r²SCAN predicts that monoclinic NaLiH2S2 in Pm has a mean distance from the Li site to its 3 nearest neighbours of 2.450 Å.